DFT results

Within DFT (r2SCAN), the (101) surface of Y4Sc3 intermetallic in I4/mmm (t_film = 3.4 Å) is found to have a density of states within about 0.2 eV of the Fermi level of 3.112 states/eV per atom.

The (001) surface of ScZr8 in I4/mmm (8.8 Å film) was studied in DFT (PBEsol), where its density of states within about 0.2 eV of the Fermi level equals 1.928 states/eV per atom.

WPt2Ni intermetallic in I4/mmm was studied in DFT (PBEsol), where its density of states within about 0.2 eV of the Fermi level equals 0.688 states/eV per atom, its mean Fermi velocity equals 3.489 10⁵ m/s, its shear modulus (Hill average) equals 129.4 GPa, its Young's modulus (Hill average) equals 340.5 GPa, its elastic constant C11 equals 403.4 GPa and its elastic constant C12 equals 266.3 GPa.

The (100) surface of LaRuIrGa2 intermetallic in I-4m2 (t_film = 4.4 Å) was studied in DFT (r2SCAN), where its density of states within about 0.2 eV of the Fermi level equals 0.687 states/eV per atom.

VPt2SSe5 in Cm was studied in rVV10, where its density of states within about 0.2 eV of the Fermi level equals 0.300 states/eV per atom, its spin polarisation near the Fermi level equals 64.69 %, its shear modulus (Hill average) equals 21.97 GPa, its Young's modulus (Hill average) equals 56.72 GPa, its largest spin moment on one atom equals 1.114 μB and its Poisson's ratio (Hill average) equals 0.291.

Within DFT (PBEsol), the (100) surface of Ta8Pd intermetallic in I4/mmm (t_film = 19.3 Å) is found to have a density of states within about 0.2 eV of the Fermi level of 0.926 states/eV per atom.

A (010) film of Pt2B (platinum boride) (thickness ≈ 8 Å, Pd substituted for the outermost Pt) was studied in hybrid DFT (HSE06) (remark: doubtful), where its density of states within about 0.2 eV of the Fermi level equals 0.248 states/eV per atom.

Within DFT (PBEsol), a (110) film of MgPdAuZn intermetallic (thickness ≈ 13 Å, Ag substituted for the outermost Au) is found to have a density of states within about 0.2 eV of the Fermi level of 0.392 states/eV per atom.

The (100) surface of Mn4Co3Ni intermetallic in I4/mmm (t_film = 4.0 Å) was studied in HSE12, where its density of states within about 0.2 eV of the Fermi level equals 0.208 states/eV per atom and its largest spin moment on one atom equals 4.036 μB.

Within r2SCAN+SOC, the (11-20) surface of YScSe2 (yttrium scandium selenide) in R3m (t_film = 9.6 Å) is found to have a density of states within about 0.2 eV of the Fermi level of 0.589 states/eV per atom.

Within MS-B86bl, a (100) film of HfPt2Cu intermetallic (~8 Å thick ({110} of the parent tetragonal lattice), outermost Cu replaced by Ag) is found to have a density of states within about 0.2 eV of the Fermi level of 0.769 states/eV per atom.

Within DFT (r2SCAN), the (110) surface of SnCoGe (tin cobalt germanide) in F-43m (t_film = 14.5 Å) (remark: doubtful: the k-mesh, or the interpolation on it, may be too coarse) is found to have a density of states within about 0.2 eV of the Fermi level of 0.591 states/eV per atom.